DFT results

K2NaAg3C6N6 in P-31m, B_{C}, 1 in 12 by HSE → cell length a 7.205 angstrom, unit-cell edge length c 8.521 angstrom, mean nearest-neighbor distance dNN of the dopant site 1.270 angstrom, relative change in mean atomic volume -1.008 %
LaAuS2 in C2/m, Hf_{La}, 1 in 9 by r²SCAN → cell length a 7.433 angstrom, unit cell dimension b 4.451 angstrom, unit-cell edge length c 7.100 angstrom, mean dopant–neighbour distance over the 6 closest atoms 2.590 angstrom, relative change in mean atomic volume -4.149 %